1. KCdN3O6 (space group R3): vdW-DF-cx E_f -0.88 eV/atom
2. Nb2Ru7Co (space group P3m1): PET-OMat-S (machine-learned potential) E_f 0.08 eV/atom
3. ZrVI6 (space group P-31m): rev-vdW-DF2 E_f -1.09 eV/atom
4. TiPtO4 (space group P2/m): rev-vdW-DF2 E_f -1.94 eV/atom
5. Na2ScH5 (space group P4/mmm): LDA E_f -0.26 eV/atom
6. WZrSiGe3 (space group C2): MS0 (remark: doubtful: it includes the strain energy of another functional's geometry) E_f -0.20 eV/atom
7. Co3PtGe4 (space group C2/m): HSE06 E_f -0.06 eV/atom
8. CuI2 (space group C2/m): LDA E_f -0.45 eV/atom
9. HfMoSeTe3 (space group P-6m2): rev-vdW-DF2 E_f -0.57 eV/atom
10. ZrNb2AlC2 (space group P6_3/mmc): PBEsol E_f -0.72 eV/atom
11. Ge2Pb3ZnO6 (space group P4mm): SevenNet-0 (machine-learned potential) (remark: doubtful: it includes the strain energy of another functional's geometry) E_f -1.09 eV/atom
12. SnZrMoSe6 (space group P3m1): optPBE-vdW (remark: doubtful: it includes the strain energy of another functional's geometry) E_f -0.63 eV/atom